{"formula": "Cl migration along the hcp Ru (10-11)[1-210] symmetric tilt GB", "xc": "DFT-r2SCAN", "remark": "this method missed its lab check", "migration barrier of the pair of substitutional Cl and a vacancy on Ru sites (along [1-210]) [eV]": 2.55, "migration barrier of the pair of substitutional Cl and a vacancy on Ru sites (along [10-1-2]) [eV]": 3.09, "migration barrier of the Cl interstitial or interstitialcy (along [1-210]) [eV]": 0.86, "migration barrier of the Cl interstitial or interstitialcy (along [10-1-2]) [eV]": 2.72}